First-principles data

Sc2SbO [Pmmn, orthorhombic]; r2SCAN meta-GGA; bulk modulus 103 GPa